r²SCAN gives a C–H defect pair (C_S–H_i) in 2H-tungsten disulphide (2H structure, lattice parameters fixed at measured values, net charge -1) (remark: such values missed their lab check, which had only other elements) an initial-state contribution to the S 2p XPS binding-energy shift from the pristine crystal, averaged over 4 atoms 4.5 Å from the defect centre of -0.52 eV. r²SCAN predicts that Ta on Mo's site in 2H-MoS2 [P63/mmc] (2H polytype, at the measured lattice, charge -1) (remark: such values missed their lab check, which had only other elements) has an initial-state contribution to the S 2p XPS binding-energy shift from the pristine crystal, averaged over 6 atoms 2.4 Å from the defect centre of -0.70 eV, an initial-state contribution to the Mo 3d XPS binding-energy shift from the pristine crystal, averaged over 6 atoms 3.2 Å from the defect centre of -0.50 eV and an initial-state contribution to the S 2p XPS binding-energy shift from the pristine crystal, averaged over 3 atoms 4.0 Å from the defect centre of -0.39 eV.